| compound | space group | theory | remark | result |
|---|---|---|---|---|
| monoclinic Ca2Ti6O11N2 | Cm, #8 | HSE06 | - | calculated minimum vertical gap between the valence and conduction bands 3.48 eV; calculated electronic band gap E_g with SOC included 3.37 eV |
| trigonal Fr3Am(PO4)2 | P-3m1, #164 | HSE06 | - | calculated minimum vertical gap between the valence and conduction bands 3.54 eV |
| orthorhombic lanthanum yttrium oxide | Ibca, #73 | GW (G0W0@r2SCAN) | - | calculated minimum vertical gap between the valence and conduction bands 5.75 eV; quasiparticle weight at the valence band maximum 0.76; QP renormalization factor Z_CBM 0.83; calculated electronic band gap E_g with SOC included 5.72 eV; calculated smallest same-k valence-to-conduction gap with SOC 5.73 eV |
| monoclinic Tl2TbHoS4 | P2/m, #10 | HSE06 | 4f levels left out | calculated minimum vertical gap between the valence and conduction bands 2.35 eV; calculated electronic band gap E_g with SOC included 1.89 eV; calculated smallest same-k valence-to-conduction gap with SOC 2.32 eV |
| C21H14F2O2 | P-1 | HSE06 | - | calculated minimum vertical gap between the valence and conduction bands 3.15 eV; calculated electronic band gap E_g with SOC included 3.09 eV |
| triclinic ZnNiTcO4 | P1, #1 | HSE06 | - | calculated minimum vertical gap between the valence and conduction bands 2.83 eV |
| Mg3MnBr8 | R-3m | HSE06 | - | calculated minimum vertical gap between the valence and conduction bands 4.84 eV |
| NaSb2F7·H2O | P21/c | HSE06 | - | calculated minimum vertical gap between the valence and conduction bands 5.88 eV; calculated electronic band gap E_g with SOC included 5.85 eV; calculated smallest same-k valence-to-conduction gap with SOC 5.85 eV |